Simulation summary

| Crystal | Symmetry | System | Method | Remark | Ionization potential [eV] | lab value |
|---|---|---|---|---|---|---|
| ScSe$_2$ (001) surface | C2/m | 5.2 Å thick film | PBEsol | - | 5.13 | - |
| GaAlNAs (110) surface | P222$_1$ | 7.1 Å thick film | r2SCAN+rVV10 | - | 5.14 | - |
| Na4CdAs2 | R-3m | (11-20) surface, 12.8 Å film | LDA | - | 3.77 | - |
| Cd6S2Se3Te | P31m | (10-10) surface, 19.3 Å film | r²SCAN | - | 5.97 | - |
| BiSeI | P2$_1$/m | two-dimensional (2D) nanosheet, 3-layer | LDA | - | 6.19 | BiSeI (Pnma): ionisation energy = 6.3 eV (approximate; BiOI contamination observed on sample surface) |
| Cd$_2$SeTe (110) surface | Pmn2$_1$ | 8.0 Å thick film | BLYP | - | 4.82 | - |
| OsBiSe (010) surface | P2$_1$/c | 6.4 Å thick film | PBEsol | - | 4.55 | - |
| Ca$_2$MgO$_3$ (11-20) surface | P-3m1 | 6.5 Å thick film | rev-vdW-DF2 | - | 4.22 | - |
| CaZnPH (11-20) surface | R-3m | 8.0 Å thick film | PBEsol | - | 4.05 | - |
| CsScS$_2$ (11-20) surface | R3m | 5.7 Å thick film | LDA | - | 4.07 | - |
| Si4CGe3 | I-42m | (100) surface, 13.1 Å film | r2SCAN+SOC | - | 4.96 | - |
| WSTe | - | two-dimensional (2D) nanosheet | r²SCAN | doubtful | 5.86 | - |
| SbTeCl | - | sheet | LAK | doubtful | 5.56 | - |
| TlNiGaF$_6$ (11-20) surface | P312 | 10.4 Å thick film | HSE06 | - | 8.35 | - |
| HfSn$_2$GeO$_8$ (010) surface | Cmmm | 10.0 Å thick film | vdW-DF3-opt2 | - | 7.36 | - |
| pyrite-type SiN$_2$ (001) surface | - | 4.4 Å thick film | r²SCAN | - | 5.97 | - |
| SrScCuTe$_3$ (010) surface | P2$_1$/m | 6.3 Å thick film | optB88-vdW | - | 4.27 | - |
| Sr3CoC3N3 | P63/m | (0001) surface, 5.3 Å film | HSE06 | - | 2.37 | - |
| Sr2CaI6 | - | neutral Ca vacancy in a sheet, 45-atom cell | r²SCAN | - | 6.77 | - |
| Al$_4$NP$_3$ (11-20) surface | R3m | 9.2 Å thick film | HISS | - | 6.29 | - |
| MnCoO$_4$ | C2/m | two-dimensional (2D) nanosheet, 3-layer | HSE06+D3(BJ) | doubtful: this k-mesh is coarse for a metal | 9.36 | - |
| InAl$_3$PAs$_3$ (11-20) surface | R3m | 10.1 Å thick film | HISS | - | 6.06 | - |
| HfZr2S6 | P-3m1 | (11-20) surface, 4.7 Å film | PBEsol | - | 5.07 | - |
| W2Se3Te | - | sheet | r²SCAN | doubtful | 5.28 | - |
| IrSiTe | P21/c | (100) surface, 11.5 Å film | TASK | - | 5.06 | - |
| CaLa$_2$ZrO$_6$ (11-20) surface | R-3 | 11.9 Å thick film | HSE06 | - | 6.17 | - |
| CsRbSb2S4 | C2, #5 | (100) surface, 7.9-Å-thick slab | HSE06 | - | 4.45 | - |
| SrO$_2$ (100) surface | Immm | 18.9 Å thick film | r2SCAN+D3(BJ)-ATM | - | 3.45 | - |
| CuC$_4$N$_2$H$_4$Cl$_2$ | C2/m | two-dimensional (2D) nanosheet, 2-layer | HISS | - | 7.45 | - |
| NiAlNO (100) surface | P4/nmm | 3.5 Å thick film | HSE06 | - | 5.37 | - |
| YScCSe | R3m | (11-20) surface, 8.9 Å film | EV93 | - | 3.48 | - |
| CaTiF6 | Fm-3m | (001) surface, 12.3 Å film | LDA | - | 9.50 | - |